Computed values

We ran HSE06 ΔSCF on r2SCAN+rVV10 geometries on a surface Hf atom (bonded to 4 O, and to 2 Cl of the adsorbate; 0.8 Å below the adsorbate-free surface's top heavy atom) beside intact adsorbed BCl3 on clean (001) face of HfO2 in the monoclinic phase (at a coverage of 0.95/nm²) (remark: its lab check passed, but had no case like this; the surface is metastable, as it has a lower form; at best metastable, as a reacted form is lower; a bond of the surface opens; less sure for a transition metal in a compound) and found that its Hf 4f7/2 core-level shift with respect to the substrate line is 0.33 eV.